Calculated properties

## ordered Zr0.5Ti0.5N (010) [Pmmn], 6.7 Å thin film
optB86b-vdW results
density of electronic states g(E) within roughly 0.2 eV on either side of the Fermi level: 0.399 states/eV per atom

## Mg2ZnO3 [C2/m], (010) surface, 9.1 Å film
HSE06@PBE results
EA: 3.41 eV

## InAs, thin film exposing the (110) face, ~11 Å thick, outermost As replaced by Sb
HSE06 results
E_vac − E_VBM: 4.84 eV

## ordered In0.8Al0.2Sb0.2As0.8 [P1]
PBE+SOC results
remark: doubtful: it includes the strain energy of another functional's geometry
E_mix (ref. In4AlSb5 and In4AlAs5, both I-4): 9.006 meV/atom

## Mn2V2O7 (010) [C2/m], 4.3 Å thin film
LDA results
nearest-neighbor distance averaged over all atoms: 1.753 Å
z_max − z_min of the slab's atomic positions: 2.856 Å
min. internuclear distance: 1.687 Å

## VSnS3Se [P21/m], two-dimensional structure, layer count 2
r2SCAN+rVV10 results
density of electronic states g(E) within roughly 0.2 eV on either side of the Fermi level: 0.429 states/eV per atom
spin polarisation of the electronic states near the Fermi level: 62.22 %
highest spin magnetic moment among all atomic sites: 1.227 μB

## Na3LiTa4O12 [R32]
r2SCAN results
formation enthalpy: -2.92 eV/atom

## FeCo2Pt (110) [Pmmm], 6.3 Å thin film
PBEsol results
nearest-neighbor distance averaged over all atoms: 2.453 Å
z_max − z_min of the slab's atomic positions: 4.210 Å
min. internuclear distance: 2.354 Å